Q: What does HSE give for Ca3La3(BO3)5 [P6_3mc, no. 186]?
A: The calculated band-gap energy is 6.54 eV.

Q: What does HSE give for TlPuSbO6 [Cm]?
A: The calculated band-gap energy is 2.01 eV.

Q: What does HSE give for C7H17Cl3NOTa [P-1]?
A: The calculated band-gap energy is 4.24 eV.

Task: estimate the r²SCAN result for intermetallic Ba2RhPd3Sn4 [P-4m2, no. 115].
Answer: calculated band-gap energy 0.00 eV

Task: estimate the HSE result for C26H22N6S8 [P-1].
Answer: calculated band-gap energy 0.00 eV

Q: What does HSE give for BaCu(CO3)2 [P-1, no. 2]?
A: The calculated band-gap energy is 3.94 eV.

Q: What does HSE give for MgV2O2F8 [C2/m, no. 12]?
A: The calculated band-gap energy is 5.42 eV.

Task: estimate the HSE result for the sodium nickel manganese selenide NaNiMnSe3 [P2_1/m, no. 11].
Answer: calculated band-gap energy 0.00 eV

Q: What does HSE give for K3CaV2O8 [C2/m]?
A: The calculated band-gap energy is 2.57 eV.

Task: estimate the r²SCAN result for the palladium cadmium selenide Pd5CdSe [P4/mmm, no. 123].
Answer: calculated band-gap energy 0.00 eV

Task: estimate the HSE result for the platinum copper antimonide Pt4Cu3Sb [I4/mmm, no. 139].
Answer: calculated band-gap energy 0.00 eV

Task: estimate the r²SCAN result for AgTeO4 [C2/c, no. 15].
Answer: calculated band-gap energy 0.43 eV